First-principles data

A Pd-on-Mg substitution (Pd_Mg) in MgO (charge 0, spin 1, about Oh symmetry, nucleus: O with 5 Mg at 2.04 to 2.11 Å and 1 Pd at 2.20 Å, 2.2 Å from the atom with the most spin, mean of 6 alike) was studied in HSE06 hybrid DFT, where its oxygen-17 hyperfine interaction tensor eigenvalue closest to zero equals -21.6 MHz, its oxygen-17 hyperfine interaction tensor eigenvalue with the middle absolute value equals -21.6 MHz, its ¹⁷O A-tensor eigenvalue of largest magnitude equals -49.5 MHz and its core spin-polarisation contribution to A_iso(¹⁷O) equals 6.98 MHz. Within HSE06 hybrid DFT, a Nb–H defect pair (Nb_Hf–H_i) in monoclinic HfO2 (charge -1, spin 1/2, about C1 symmetry, nucleus: O with 3 Hf at 2.08 to 2.22 Å, 1 H at 2.14 Å and 1 Nb at 2.18 Å, 2.18 Å from the atom with the most spin) is found to have an oxygen-17 hyperfine interaction tensor eigenvalue closest to zero of -2.07 MHz, an oxygen-17 hyperfine interaction tensor eigenvalue with the middle absolute value of 5.91 MHz, a ¹⁷O A-tensor eigenvalue of largest magnitude of 7.87 MHz and a core spin-polarisation contribution to A_iso(¹⁷O) of 0.91 MHz. Mg on Zr's site next to Ta on Zr's site in monoclinic ZrO2 [P21/c] (charge 0, spin 1/2, about C1 symmetry, nucleus: O with 2 Zr at 2.02 Å and 1 Mg at 2.12 Å, 2.73 Å from the atom with the most spin) was studied in HSE06 hybrid DFT (remark: this charge is never the stable one), where its oxygen-17 hyperfine interaction tensor eigenvalue closest to zero equals -0.02 MHz, its oxygen-17 hyperfine interaction tensor eigenvalue with the middle absolute value equals -0.17 MHz, its ¹⁷O A-tensor eigenvalue of largest magnitude equals -17.4 MHz and its core spin-polarisation contribution to A_iso(¹⁷O) equals 4.64 MHz. Within HSE06 hybrid DFT, a Sc-on-La substitution (Sc_La) in hexagonal La2O3 (charge +1, spin 1/2, about Cs symmetry, nucleus: O with 5 La at 2.74 to 2.80 Å and 6 O at 3.00 to 3.13 Å, with the most spin) is found to have an oxygen-17 hyperfine interaction tensor eigenvalue closest to zero of 83.9 MHz, an oxygen-17 hyperfine interaction tensor eigenvalue with the middle absolute value of 84.4 MHz, a ¹⁷O A-tensor eigenvalue of largest magnitude of -284 MHz and a core spin-polarisation contribution to A_iso(¹⁷O) of 106 MHz.